DFT results

r2SCAN predicts that hexagonal Pd6Ge2Te(0001) [P-62m, hexagonal] (remark: on the Pd3Te2 side of (0001), with the saddle 0.07 eV below the gas) has a r2SCAN H2(g) dissociative chemisorption barrier of 0 eV.